First-principles data

r2SCAN gives Ge4In2Sr3Zn2 [P-3m1, No. 164] a Sr 4d partial density of states at the Fermi level per eV per Sr atom of 0.082, a Zn 3d partial density of states at the Fermi level per eV per Zn atom of 0.001, an In 5s partial density of states at the Fermi level per eV per In atom of 0.020, an In 5p partial density of states at the Fermi level per eV per In atom of 0.012, a Ge 4s partial density of states at the Fermi level per eV per Ge atom of 0.004 and a Ge 4p partial density of states at the Fermi level per eV per Ge atom of 0.037.